Computed values

Crystal & Symmetry & Method & Redshift of the HSE06 gap E$_{g}$ upon FM alignment of the moments [eV] & FM-state bandgap (HSE06) [eV] \\
\hline
tetragonal RbCrF$_{3}$ perovskite & - & HSE06 & 0.72 & 3.23 \\
Sr$_{2}$NiUO$_{6}$ & #14 & HSE06 & 0.01 & 3.25 \\